First-principles data

## Sc₃In₅BAl₃N₁₂ (P31m)
DFT (LDA) results
average volume per atom: 13 Å^3/atom